An O atom (bonded to 1 In, 1 Ga and 1 Zn at 1.83 to 2.19 Å) in amorphous In-Ga-Zn oxide (In:Ga:Zn = 1:2:1) (defect-free, quenched sample 2) was studied in r2SCAN meta-GGA (remark: such values missed their lab check; a learned potential made the glass), where its ¹⁷O quadrupolar coupling constant C_Q equals 3.59 MHz and its electric-field-gradient (EFG) asymmetry η equals 0.58.
the gas-phase dissociative electron attachment e⁻ + In(acac) → In⁻ + acac (acac: acetylacetonato) was studied in CCSD(T)//ωB97X-D3(BJ) (remark: not checked against measurements; an atom's spin-orbit lowering may be too small), where its thermodynamic energy threshold E_thr at 0 K equals 3.58 eV.